First-principles data

Q: What does PBEsol give for anti-site disordering in HfSi (hafnium monosilicide) (Pnma, #62) (long-range order parameter 0.75, where 1 is ordered and 0 random) (remark: the lattice partly rebuilt itself on relaxing; a cell changed shape, which a film might not allow)?
A: The density ρ is 9.89 g cm⁻³ and the (V − V_perfect)/V_perfect at equal number of lattice sites (uncertainty ≥ 0.5 pp) is 4.0 %.